First-principles data

Formula & Case & Functional & Remark & Minimum H-Mo distance from the solute [Å] & Minimum H-C distance from the solute [Å] & Bader charge of the H solute [e] & H solute Voronoi volume [Å^3] \\
\hline
H at the Mo(110)/bilayer graphene coincidence interface & lowest-energy configuration, one solute atom per 1.12 nm² of interface, 16:22 surface-cell coincidence, in-plane rotation of 6.2°, in-plane strains of -0.1% and -2.6% in the graphene & r2SCAN+rVV10 & an idealized interface, with no sites tried inside the graphene & 1.88 & 2.31 & -0.47 & 10.3 \\